Calculated properties

When monoclinic Ag₉Ga₂Sn₁₆ (space group Cm, monoclinic) (dopants close together) is calculated with r²SCAN+SOC (remark: doubtful: it includes the strain energy of another functional's geometry), the pair interaction energy (negative = attractive) is 0.048 eV.
When PdB11Si4 (space group P1) (middle pair) is calculated with vdW-DF3-opt1 (remark: doubtful: it includes the strain energy of another functional's geometry), the pair interaction energy (negative = attractive) is -2.508 eV.
We ran MACE-MPA-0 (machine-learned potential) on orthorhombic Nb₂₄Te₇Br (space group Pmmm, orthorhombic) (mid pair) and found that its pair interaction energy (negative = attractive) is 0.108 eV.
When triclinic Ca₂In₄O₇N (space group P1, triclinic) (mid pair) is calculated with MACE-MPA-0+D3(BJ) (machine-learned potential), the pair interaction energy (negative = attractive) is 0.484 eV.
When trigonal Ta₅CdSe₁₂ (space group P3, trigonal) (dopants close together) is calculated with rVV10 (remark: doubtful: the cells may differ in a second way, such as a distortion that only some of them made, so their differences needn't come from the stated change), the pair interaction energy (negative = attractive) is -0.435 eV.
We ran DFT (LDA) on monoclinic Si₆Ge₅S (space group Cm, monoclinic) (dopants close together) (remark: doubtful: it includes the strain energy of another functional's geometry) and found that its pair interaction energy (negative = attractive) is -1.069 eV.
We ran DFT-HSE06 on Yb9Si13Ge2 (space group Cm) (middle pair) (remark: doubtful: it includes the strain energy of another functional's geometry) and found that its pair interaction energy (negative = attractive) is 0.022 eV.
When trigonal Ru₁₀CuRh₅Pt₄ (space group P3m1, trigonal) (widely separated impurity pair) is calculated with DFT-HSE06 (remark: doubtful: it includes the strain energy of another functional's geometry), the pair interaction energy (negative = attractive) is -0.024 eV.
When tetragonal Hf₇NbRh₂Zn₂ (space group P4mm, tetragonal) (mid pair) is calculated with GAM (remark: doubtful: it includes the strain energy of another functional's geometry), the pair interaction energy (negative = attractive) is 0.020 eV.
We ran WC on rhombohedral AlIn₈As₉ (space group R3m, rhombohedral) (widely separated impurity pair) (remark: doubtful: it includes the strain energy of another functional's geometry) and found that its pair interaction energy (negative = attractive) is -0.055 eV.
We ran MEAM (force field) on Cr7Co (space group P4/mmm) (middle pair) and found that its pair interaction energy (negative = attractive) is 0.073 eV.
We ran r²SCAN+SOC on triclinic Sc₄ZnPt₇ (space group P1, triclinic) (dopants close together) (remark: doubtful: it includes the strain energy of another functional's geometry) and found that its pair interaction energy (negative = attractive) is 0.461 eV.
We ran r²SCAN+SOC on triclinic La₃Ni₃Au₃Sn₅Sb (space group P1, triclinic) (dopants close together) (remark: doubtful: it includes the strain energy of another functional's geometry) and found that its pair interaction energy (negative = attractive) is -0.001 eV.
We ran r²SCAN+D3(BJ) on rhombohedral Bi₈Se₅Cl (space group R3m, rhombohedral) (mid pair) and found that its pair interaction energy (negative = attractive) is 0.424 eV.
We ran rVV10 on Zr2Pt4S6AsSe5 (space group Cm) (close pair) (remark: doubtful: the result may have an error that comes from the set-up or the analysis) and found that its pair interaction energy (negative = attractive) is -0.136 eV.
We ran DFT-HSE06 on orthorhombic Ti₁₁SbAl₄C₈ (space group Aem2, orthorhombic) (widely separated impurity pair) (remark: doubtful: it includes the strain energy of another functional's geometry) and found that its pair interaction energy (negative = attractive) is 0.156 eV.
We ran HSE12s on trigonal Sc₉NbGe₆ (space group P-31m, trigonal) (widely separated impurity pair) (remark: doubtful: it includes the strain energy of another functional's geometry) and found that its pair interaction energy (negative = attractive) is -0.414 eV.
When monoclinic Pd₃Nb₆S₁₆Br₂ (space group Cm, monoclinic) (dopants close together) is calculated with r²SCAN+D3(BJ) (remark: doubtful: the reference from which the result counts may be unsound), the pair interaction energy (negative = attractive) is -0.245 eV.
When orthorhombic La₄Pt₂Pd₆Al₇Ni (space group Amm2, orthorhombic) (mid pair) is calculated with TM (remark: doubtful: it includes the strain energy of another functional's geometry), the pair interaction energy (negative = attractive) is -0.060 eV.
We ran PET-OMat-S (machine-learned potential) on Hf9BiSi5 (space group C2/m) (far pair) and found that its pair interaction energy (negative = attractive) is -0.162 eV.
When trigonal Y₂₁Se₁₂Cl₂ (space group P-3, trigonal) (widely separated impurity pair) is calculated with HISS (remark: doubtful: it includes the strain energy of another functional's geometry), the pair interaction energy (negative = attractive) is 0.020 eV.
We ran DFT-PBEsol on triclinic Ba₄Mg₂AsO₅ (space group P1, triclinic) (mid pair) (remark: doubtful) and found that its pair interaction energy (negative = attractive) is -2.244 eV.
When Ta5CdS12 (space group P31m) (middle pair) is calculated with r²SCAN+D3(BJ) (remark: doubtful: the cells may differ in a second way, such as a distortion that only some of them made, so their differences needn't come from the stated change), the pair interaction energy (negative = attractive) is -0.980 eV.
We ran DFT (LDA) on triclinic Mg₇AgSi₄ (space group P-1, triclinic) (dopants close together) (remark: doubtful: it includes the strain energy of another functional's geometry) and found that its pair interaction energy (negative = attractive) is 0.100 eV.
We ran MS-B86bl on triclinic Mg₂Cu₄Si₂S₂SbTe₅ (space group P1, triclinic) (mid pair) (remark: doubtful: it includes the strain energy of another functional's geometry) and found that its pair interaction energy (negative = attractive) is -0.065 eV.
When triclinic Ag₄Te₁₁SI₄ (space group P1, triclinic) (dopants close together) is calculated with PET-OMat-S (machine-learned potential), the pair interaction energy (negative = attractive) is -0.072 eV.
When triclinic ordered Ga₀.₆Al₀.₄B₂P₃ (space group P1, triclinic) (dopants close together) is calculated with r²SCANh (remark: doubtful: it includes the strain energy of another functional's geometry), the pair interaction energy (negative = attractive) is 0.146 eV.
When Ga7CuTe9 (space group P1) (close pair) is calculated with DFT-HSE06 (remark: doubtful: it includes the strain energy of another functional's geometry), the pair interaction energy (negative = attractive) is -3.051 eV.
When Ta2W4PS9Se2 (space group P1) (close pair) is calculated with HSE06+D3(BJ) (remark: doubtful: it includes the strain energy of another functional's geometry), the pair interaction energy (negative = attractive) is -0.764 eV.
We ran DFT-HSE06 on monoclinic Ta₄Nb₂Si₂C₇P (space group Cm, monoclinic) (mid pair) (remark: doubtful: it includes the strain energy of another functional's geometry) and found that its pair interaction energy (negative = attractive) is -2.447 eV.
When orthorhombic Nb₂Si₂₅C₂₇ (space group Imm2, orthorhombic) (dopants close together) is calculated with DFT-HSE06 (remark: doubtful: it includes the strain energy of another functional's geometry), the pair interaction energy (negative = attractive) is -1.018 eV.
We ran DFT (LDA) on triclinic La₃Zn₈GaIn₃ (space group P1, triclinic) (widely separated impurity pair) (remark: doubtful: it includes the strain energy of another functional's geometry) and found that its pair interaction energy (negative = attractive) is 0.004 eV.